First-principles data

Cd8S2Se5Te (Cm), neutral selenium monovacancy (site 5 of 5), 32-atom cell, μi = μi(pure element) by N12 (remark: doubtful: it includes the strain energy of another functional's geometry) => E_f 2.6 eV
hafnium zirconium chromium nitride (HfZr2CrN4) (I-4m2), neutral zirconium on the hafnium site, 32-atom cell, μi = μi(pure element) by PET-OMat-S (machine-learned potential) => E_f 0.1 eV
Ca-Cu-Zn-Al compound CaCuZnAl (R3m), neutral calcium on the aluminum site, 32-atom cell, μi = μi(pure element) by LDA => E_f 1.7 eV
Pd2CuSn (P4/mmm), neutral Cu-on-Sn antisite, 32-atom cell, from the pure elements by HSE06 (remark: doubtful: it includes the strain energy of another functional's geometry) => E_f 0.6 eV
Y-Rh-Cu-Ga compound YRh4CuGa2 (P4/mmm), neutral yttrium monovacancy, 32-atom cell, μi = μi(pure element) by PET-OMat-S (machine-learned potential) => E_f 3.5 eV
KTaO3 (C2/m), neutral O vacancy (site 2 of 3), 30-atom cell, from the pure elements by r2SCAN+rVV10 => E_f 6.9 eV
platinum copper phosphide (Pt5CuP) (P4/mmm), neutral copper on the platinum site (11-fold site), 28-atom cell, μi = μi(pure element) by r2SCAN+SOC (remark: doubtful: it includes the strain energy of another functional's geometry) => E_f 0.0 eV
molybdenum vanadium sulfide (MoVS4), neutral vanadium on the molybdenum site in a sheet, 36-atom cell, μi = μi(pure element) by HSE06 (remark: doubtful: it includes the strain energy of another functional's geometry) => E_f -0.1 eV
lithium thorium thallium sulfide (Li2ThTl2S4) (C2/m), neutral thallium monovacancy, 36-atom cell, μi = μi(pure element) by PBEsol => E_f 1.7 eV
Sc-Zr compound Sc3Zr (C2/m), neutral nitrogen interstitial, Sc-rich limit, 32-atom supercell by r2SCAN => E_f -4.0 eV
Ta-Nb-W-Ru compound Ta5NbW3Ru3 (Pm), neutral tantalum on the ruthenium site (site 3 of 3), 24-atom cell, μi = μi(pure element) by PET-MAD-S 1.6 (machine-learned potential) => E_f 1.0 eV
Ga4NP3 (P3m1), neutral phosphorus on the nitrogen site, 32-atom cell, μi = μi(pure element) by PBEsol => E_f -1.0 eV